With PBE0-D3(BJ) on r2SCAN+rVV10 geometries, we obtain for one Xe atom in bond-switch-generated a-SiO2 of normal density (most stable site in a single supercell, center 3.22 Å from the nearest unperturbed host atom, shortest guest–host distance d(Xe–O) = 3.30 Å) (remark: not checked against measurements; the glass is a bond-switching model) an E_sol (vs. free gas, < 0 if bound) of -0.26 eV.
Calculations on the reaction Si-Si + HCl → Si-Cl + H-Si of one molecule with one Si-Si bond in a-SiO_x with x = 1.5 (simulation cell: Si44O66) (representative site, bond length 2.37 Å, first shell of attacked Si: 3 O + 1 Si, first shell of leaving Si: 2 O + 2 Si at 99°, 109°, 117° to the bond) with rev-vdW-DF2 on r2SCAN+rVV10 geometries (remark: barely checked against measurements; the glass is a bond-switching model; other bonds change too; probably about 0.2 eV too low, to judge by coupled cluster on molecules) yield a TS energy (relative to the isolated molecule and bare glass) of 1.93 eV and a barrier height from the molecule's lowest-energy configuration adjacent to the bond of 1.07 eV.
Calculations on a hafnium–oxygen divacancy in zircon-type HfSiO4 (charge 0, atom: O with 1 O at 1.49 Å and 1 Si at 1.70 Å, 1.9 Å from the defect) with r²SCAN yield a ground-state Bader charge of O of -0.79 e and a shift in the QTAIM atomic charge of O from its value in the defect-free crystal of 0.69 e.
With optB88-vdW//rev-vdW-DF2, we obtain for the reaction Mo(N(CH3)2)4* → Mo(CH3NCH2)(N(CH3)2)3* + H* on Mo(110) precovered with 14.3 Zn per nm² (1.75 nm² cell) (remark: the same calculation in rev-vdW-DF2 missed its lab check on clean surfaces' barriers; the barrier may be too high, as the path starts above the reactants' lowest state; it binds differently on the clean surface) a transition-state destabilization relative to the clean surface, both energies referenced to the gas (positive = less stable) of 3.84 eV.
With harmonic transition-state theory on optB88-vdW//rev-vdW-DF2, we obtain for the reaction Al(CH3)2Cl* → Al(CH3)2* + Cl* on Al-terminated θ-CuAl2(001) precovered with 3.8 (Cp) per nm² (supercell area of 1.83 nm²) (remark: the same calculation in rev-vdW-DF2 missed its lab check on clean surfaces' barriers; the surface itself rearranges; an adsorbed state may be short-lived; the barrier may be far too high, as the path may not begin at the reactant's lowest pose; the layer rearranges into a higher form than its reference, and a lower one may exist; the search may have missed a lower arrangement of the layer; only an estimate, as no saddle converged; may be too fast, as any rise to the separated fragments isn't counted) a log₁₀ of the forward rate constant kf (s⁻¹) at 200 °C of -0.6, a log₁₀ of the forward rate constant kf (s⁻¹) at 300 °C of 1.7 and a log₁₀ of the forward rate constant kf (s⁻¹) at 400 °C of 3.3.
Calculations on HI adsorbed on the Ru(0001) surface with 2.5 preadsorbed acetylacetonate ligands per nm² (1.59 nm² cell, acac: acetylacetonate) with RPBE//rev-vdW-DF2 (remark: the same calculation in rev-vdW-DF2 missed its lab check on clean surfaces; an adsorbed state may be short-lived; only a state on top of the layer, and a chemisorbed one may have been missed) yield an adsorption energy ΔE_ads (exothermic negative) of -0.10 eV.
With CCSD(T)//ωB97X-D3(BJ), we obtain for gaseous RuOF (name: fluorooxoruthenium) (remark: not checked against measurements; a ground state's spin is unsure; this method's vertical and adiabatic electronic energies are in an impossible order, so at least one is poor) an EA_v of 2.02 eV and an electron affinity (adiabatic) of 1.89 eV.
Calculations on gaseous WO2(OiPr)2 (name: diisopropoxodioxotungsten) with G0W0@ωB97X-D3(BJ)//ωB97X-D3(BJ) (remark: not checked against measurements) yield a binding energy of occupied level 13 counted down from the HOMO, degenerate levels counted once of 15.4 eV, a binding energy of occupied level 14 counted down from the HOMO, degenerate levels counted once of 16.1 eV, a binding energy of occupied level 15 counted down from the HOMO, degenerate levels counted once of 16.9 eV, a binding energy of occupied level 16 counted down from the HOMO, degenerate levels counted once of 20.0 eV, a binding energy of occupied level 17 counted down from the HOMO, degenerate levels counted once of 22.9 eV and a binding energy of occupied level 18 counted down from the HOMO, degenerate levels counted once of 24.9 eV.
With ωB97X-D3(BJ), we obtain for gaseous Ru(cyclo[CHCHCHCHN])(CH3) a dipole moment of 0.89 D.
Calculations on an In atom (bonded to 5 O at 2.07 to 2.37 Å and 1 N at 2.29 Å; bonded to the added N; 0.5 Å into the amorphous Al2O3 from the interface) at an O vacancy with added N (charge +5; 1.8 Å into the amorphous Al2O3 from the interface) in a stack of Al2O3 on InGaZnO4 (both amorphous) with PBEsol ΔSCF on HSE06 geometries (remark: atoms' shifts narrowly missed their lab check; one small model of the interface; includes a wider rearrangement of the stack; an unsure alignment; atoms move off their sites; a final state kept from drawing electrons into an empty level) yield an In 3d CLS vs. the same atom with the defect absent of 1.09 eV, a contribution of initial-state effects to the indium 3d XPS shift compared with the same atom without the defect of 1.17 eV and a final-state relaxation contribution to the In 3d BE shift vs. the same atom with no defect of -0.08 eV.
Calculations on the gas-phase ion-pair formation e⁻ + LaCl3(NMe3) → LaCl3⁻ + NMe3⁺ + e⁻ with B2GP-PLYP-D3(BJ)//ωB97X-D3(BJ) (remark: not checked against measurements) yield a thermodynamic energy threshold E_thr at 0 K of 7.89 eV.
With one-shot HSE06 on r2SCAN+rVV10 orbitals and geometries, we obtain for a free-standing (01-11) film of 6 cation layers cut from hexagonal (P-3m1) La2O3 (indexed on a 3.9 × 3.9 × 6.1 Å cell, 2×1 cell, with 8 H2O taken up on each face per 55 Å² cell) (remark: not checked against measurements) a ΔE vs. bulk hexagonal (P-3m1) plus isolated H2O at 0 K of -327.7 meV per cation.